Calculated properties

| Crystal | Method | Remark | Hirshfeld charge on the Cu in the product [e] | Hirshfeld charge on the Si in the product [e] |
|---|---|---|---|---|
| formation of Cu(SiF2I) from CuI and SiF2 via gas-phase insertion | ωB97X-D3(BJ) | a species has a lower, rearranged form | 0.31 | 0.21 |